Simulation summary

- TiSi, (001) film, about 10 Å thick, with Cu for the outermost Si: LDA (VWN) computed bandgap energy 0.00 eV
- tungsten(IV) sulfide, ultrathin sheet: optB86b-vdW ionization energy 5.88 eV
- Bi4Sb4S6TeSe5 [Pm]: r²SCAN+rVV10 (remark: doubtful: it includes the strain energy of another functional's geometry) ΔE_mix vs. R3m Bi₂Sb₂S₃Te₃ and R3m Bi₂Sb₂S₃Se₃ 6.400 meV/atom
- PtFeCo₅Ni [Immm]: DFT (PBEsol) total magnetic moment per atom 1.48 μ_B/atom
- tetragonal tungstia [P4/ncc], Nb-for-W substitution, sublattice concentration 1/8: DFT (PBE) computed largest energy gap near the Fermi level 0.530 eV, computed electronic gap between occupied and empty levels 0.000 eV; vs experimental value: undoped WO3 (monoclinic, P21/c): band gap 2.8 eV
- GaAlAs₂ [R3m], Sn-for-Ga substitution (site 2 of 2), 25% Sn doping: DFT (LDA) (remark: doubtful) net spin magnetic moment per cell 0.224 μ_B, largest local magnetic moment (spin contribution) 0.082 μ_B
- PtAu₅ [C2/m]: WC density of electronic states g(E) within roughly 0.2 eV on either side of the Fermi level 0.347 states/eV per atom
- Cu2Sb-type manganese aluminum germanide, Si-for-Ge substitution, 12.5% Si doping: DFT (r2SCAN) density of electronic states g(E) within roughly 0.4 eV on either side of the Fermi level 0.344 states/eV per atom, spin polarization P close to the Fermi level 30.80 %, net spin magnetic moment per cell 18.86 μ_B, largest local magnetic moment (spin contribution) 2.614 μ_B
- Al₄P₂NAs [Pm]: DFT (PBEsol) computed bandgap energy 0.00 eV
- HfZrTi₂N₄ [P2/m], Na-for-Hf substitution, sublattice concentration 1/4: DFT (PBE) density of electronic states g(E) within roughly 0.4 eV on either side of the Fermi level 0.368 states/eV per atom
- Cd₃S₂Se [P3m1], neutral Se vacancy, 24-atom simulation cell: DFT (PBEsol) mean radial shift ⟨Δr⟩ of the defect's first neighbours (negative if inward) -0.277 Å, displacement d_max of the most displaced host atom 0.519 Å
- SnGe, (100) surface slab, thickness t ≈ 11 Å: DFT (PBEsol) lattice parameter a 5.336 Å, cell parameter along the b axis 6.419 Å, average nearest-neighbor distance ⟨d_NN⟩ 2.714 Å, vertical distance between the top and bottom atoms 9.776 Å